First-principles data

formula & symmetry & theory & remark & transverse sound velocity v$_t$ of the polycrystalline aggregate [km/s] & elastic Debye temperature θ$_D$ [K] \\
\hline
SnGeSi2O8 & Cmmm & r²SCAN & - & 5.315 & 838.3 \\
Sr6As3P & Cm & HSE & doubtful: it relaxed to a cell whose proportions differ from the given one's by over 8% & 1.843 & 190.7 \\
YVO4 & Cmcm & GGA-PBEsol & - & 2.999 & 405.8 \\
Ca$_4$NPTe & Cmcm & GGA-PBEsol & - & 3.278 & 377.8 \\
Fe$_5$Li & P4/mmm & GGA-PBEsol & doubtful & 2.278 & 342.0 \\
Mn3SnGe2 & P6/mmm & GGA-PBEsol & - & 3.390 & 449.9 \\
Ti$_4$Co$_7$Ni & P2/m & GGA-PBEsol & - & 3.914 & 570.6 \\
Rb$_2$NbSeBrCl$_4$ & I4mm & GGA-PBEsol & - & 1.343 & 144.8 \\
Sr$_2$Pb$_4$Sb$_3$As & Cm & r²SCAN & - & 1.606 & 163.2 \\
Ti$_3$Ni$_2$PdGe$_3$ & Amm2 & PET-OMat-S (machine-learned potential) & - & 3.017 & 410.8 \\
Y$_2$HfTi$_3$Ir$_4$ & C222 & PET-OMat-S (machine-learned potential) & - & 1.829 & 226.6 \\
MgGa$_2$Se$_3$Te & P1 & GGA-PBEsol & - & 1.943 & 215.8 \\
BaCaCu$_4$In$_2$ & Pmm2 & SevenNet-l3i5 (machine-learned potential) & - & 1.313 & 157.8 \\
Sc$_2$MnRu$_2$Sn & P$\bar{3}$m1 & HSE & - & 3.334 & 429.3 \\
Na$_3$LiSr$_2$O$_4$ & Cm & SevenNet-0 (machine-learned potential) & - & 3.241 & 432.2 \\
Li$_2$InAlSe$_2$S$_2$ & C2 & PET-MAD-S 1.6 (machine-learned potential) & - & 2.460 & 288.6 \\